Relaxed structures from a DFT study of F on C's site next to Ti on Si's site in SiC (P63mc); 4H polytype, on the C site with 4 Si at 1.88 to 1.90 Å and the Si site with 4 C at 1.88 to 1.89 Å

They can include metastable forms, forms that only their symmetry keeps from distorting, and reference structures, such as a clean host or a free molecule. Many lattices were held, and may come from another functional. Learned potentials proposed many of the starting structures, and made any amorphous part.

A supercell with the defect (79 C, 1 F, 79 Si and 1 Ti atoms, charge +3), relaxed in r2SCAN:
160
Lattice="-6.1558 10.6622 0 7.6948 -2.6655 -10.0772 -12.3116 -5.3311 0" pbc="T T T"
Si -0.025 -5.315 -10.06
Si -1.543 -2.669 -10.072
Si 7.689 -2.664 -10.074
Si 1.535 -2.637 -10.07
Si 4.631 -2.625 -10.072
Si -6.188 -0.028 -10.069
Si -3.084 -0.034 -10.058
Si 0.035 -0.029 -10.066
Si 3.088 -0.001 -10.073
Si -7.736 2.652 -10.068
Si 1.596 2.654 -10.068
Si 4.621 2.654 -10.076
Si 0.019 5.346 -10.059
Si 3.075 5.33 -10.073
Si -3.06 5.602 -9.989
Si -1.209 2.496 -9.946
C -6.155 -5.33 -8.189
C -3.078 -5.331 -8.189
C -7.695 -2.666 -8.188
C -4.617 -2.664 -8.189
C -1.536 -2.664 -8.189
C 1.538 -2.665 -8.188
C 4.618 -2.663 -8.186
C -9.234 0 -8.188
C -6.16 -0.003 -8.189
C -3.075 -0.005 -8.186
C 0.002 -0.003 -8.186
C 3.079 -0.001 -8.185
C -10.774 2.665 -8.188
C -7.701 2.665 -8.188
C -4.617 2.666 -8.155
C -1.54 2.669 -8.178
C 1.545 2.664 -8.186
C -6.159 5.336 -8.186
C -3.075 5.329 -8.187
C 0.005 5.334 -8.187
Si -4.619 -6.221 -7.569
Si -6.158 -3.553 -7.569
Si -3.077 -3.553 -7.571
Si -0.005 -3.549 -7.551
Si -7.699 -0.892 -7.555
Si -4.623 -0.89 -7.564
Si 4.619 -0.882 -7.559
Si -9.239 1.774 -7.555
Si -6.175 1.767 -7.555
Si 3.087 1.775 -7.551
Si -7.7 4.439 -7.564
Si 0.004 7.115 -7.551
Si -1.538 -0.897 -7.55
Si 1.545 -0.889 -7.549
Si -3.085 1.756 -7.546
Si 0.038 1.757 -7.523
Si 1.548 4.445 -7.549
Si -4.634 4.45 -7.548
Si -1.518 4.459 -7.545
Si -3.078 7.138 -7.535
C -7.7 -6.222 -5.656
C -9.234 -3.554 -5.659
C -6.157 -3.552 -5.665
C -3.076 -3.55 -5.671
C -10.773 -0.888 -5.661
C -7.696 -0.888 -5.663
C -4.617 -0.873 -5.671
C -1.539 -0.888 -5.66
C 1.537 -0.889 -5.661
C -12.312 1.777 -5.661
C -9.234 1.777 -5.662
C -6.158 1.777 -5.662
C -3.074 1.778 -5.663
C 0.001 1.778 -5.651
C -10.772 4.442 -5.665
C -7.684 4.439 -5.668
C -4.614 4.447 -5.663
C -1.54 4.444 -5.667
C -6.156 7.109 -5.661
C -3.08 7.109 -5.658
Si -6.164 -5.336 -5.088
Si -4.616 -2.642 -5.1
Si -9.217 5.326 -5.1
Si -10.768 -2.66 -5.031
Si -7.701 -2.659 -5.046
Si -1.533 -2.662 -5.044
Si -12.308 0 -5.036
Si -9.235 0 -5.04
Si -6.161 0.004 -5.043
Si -3.072 0.003 -5.04
Si 0.001 -0.003 -5.032
Si 3.07 0.003 -5.039
Si -10.77 2.658 -5.047
Si -7.695 2.661 -5.043
Si -4.617 2.666 -5.042
Si -1.538 2.669 -5.033
Si -6.149 5.335 -5.041
Si -3.076 5.331 -5.035
Si -4.619 7.999 -5.034
Si -1.538 7.991 -5.038
C -9.238 -5.335 -3.153
C -7.695 -2.66 -3.152
C -4.613 -2.643 -3.166
C -9.233 0 -3.151
C -6.154 0.001 -3.151
C -3.078 0.002 -3.152
C -13.856 2.663 -3.154
C -10.767 2.662 -3.152
C -7.694 2.668 -3.15
C -4.616 2.665 -3.154
C -1.539 2.667 -3.151
C -9.217 5.328 -3.156
C -6.153 5.329 -3.151
C -3.077 5.329 -3.152
C -10.773 -2.666 -3.146
C -12.312 0 -3.149
C -0.001 -0.001 -3.148
C -12.313 5.33 -3.103
C -7.692 7.997 -3.146
C -4.617 7.996 -3.149
Si -10.756 6.235 -2.924
Si -10.779 -4.441 -2.517
Si -7.735 -4.422 -2.532
Si -12.312 -1.777 -2.518
Si -9.241 -1.772 -2.519
Si -6.17 -1.766 -2.536
Si -3.057 -1.762 -2.535
Si -13.852 0.881 -2.518
Si -10.771 0.877 -2.52
Si -7.697 0.886 -2.529
Si -4.615 0.893 -2.524
Si -1.535 0.893 -2.522
Si -12.313 3.507 -2.531
Si -9.232 3.539 -2.54
Si -15.393 3.551 -2.519
Si -6.149 3.551 -2.525
Si -3.076 3.553 -2.52
Si -7.671 6.228 -2.536
Si -4.609 6.22 -2.524
Si -6.147 8.889 -2.517
C -12.322 3.458 -0.651
C -10.788 -4.444 -0.624
C -12.31 -1.777 -0.625
C -9.238 -1.77 -0.624
C -6.157 -1.784 -0.632
C -13.857 0.874 -0.624
C -10.767 0.879 -0.625
C -7.7 0.885 -0.631
C -4.617 0.888 -0.626
C -1.535 0.895 -0.627
C -3.078 3.55 -0.626
C -15.396 3.55 -0.626
C -9.249 3.56 -0.634
C -6.152 3.551 -0.625
C -7.674 6.229 -0.632
C -4.605 6.222 -0.628
C -13.935 6.253 -0.646
F -10.69 6.462 -0.574
C -9.217 8.897 -0.632
C -6.157 8.885 -0.623
Ti -12.29 5.342 -0.079
Si -13.847 -2.659 -0.002
Si -10.779 -2.667 -0.001
Si -12.315 -0.006 -0.001
